Computed values

With PBE, we obtain for WSbBi (Pmn21, orthorhombic) a mean atomic volume of 26 Å³ per atom.
With r2SCAN, we obtain for HfTi3N4 (Pm-3m, cubic) a compression modulus of 290 GPa.
Calculations on Pd2Ni2SiGe3 (Pm) with PBEsol yield an a-axis lattice constant of 5.501 Å, a lattice parameter b of 3.475 Å, a c-axis lattice parameter of 5.940 Å, a volumetric mass density of 8.427 g/cm^3, a mean nearest-neighbour (NN) spacing of 2.365 Å and a lattice parameter β (conventional cell) of 90.33 degrees.
Calculations on SnGe (P63mc, hexagonal) with LDA yield a second-order elastic constant C44 of 27.26 GPa, a Poisson's ratio (Voigt–Reuss–Hill average) of 0.255, an empirically estimated Vickers hardness of 5.068 GPa, a longitudinal sound speed in the polycrystalline material of 4.219 km s⁻¹, a speed of sound (shear waves, polycrystal) of 2.421 km s⁻¹ and a Debye temperature ΘD from the average sound velocity of 264.5 K.
With GFN1-xTB (tight binding), we obtain for TiMoS2Se2 (P3m1) (+1% uniaxial strain along [11-20]) (remark: doubtful: it relaxed to a cell whose proportions differ from the given one's by over 8%) a mean atomic volume of 19 Å³ per atom.
With PBEsol, we obtain for Sc5AlN6 (P31m, trigonal) a mean atomic volume of 13 Å³ per atom.
Calculations on YAl4N5 (R-3m, rhombohedral) with PBE (remark: doubtful: it includes the strain energy of another functional's geometry) yield an enthalpy of formation of -1.1 eV per atom.
With WC, we obtain for Pb2HfTiO6 (R3m, rhombohedral) a CBM effective mass of 0.93 m_e.
Calculations on SnSi7C8 (P3m1) with revPBE (remark: doubtful: it includes the strain energy of another functional's geometry) yield an enthalpy of formation of 0.0 eV per atom.
Calculations on Al3GaTe4 (I422) (at 1.5 GPa) with PBEsol yield a mean atomic volume of 25 Å³ per atom.
Calculations on NiAuMg2 (P4/mmm, tetragonal) (-0.5% biaxial strain in the (110) plane) with PBE yield an a-axis lattice constant of 4.429 Å, a c-axis lattice parameter of 3.299 Å, a volumetric mass density of 7.807 g/cm^3, a mean nearest-neighbour (NN) spacing of 2.761 Å, a shortest Mg–neighbor distance in the first coordination shell of 2.761 Å and a maximum first-shell Mg–neighbour separation r_max of 3.299 Å.
With PBEsol+U, we obtain for Bi2FeAlO6 (P4/mmm, tetragonal) (at 8 GPa) a DOS within ~0.2 eV of EF of 0.045 states/eV per atom and a spin polarization near the Fermi level of 39.68 %.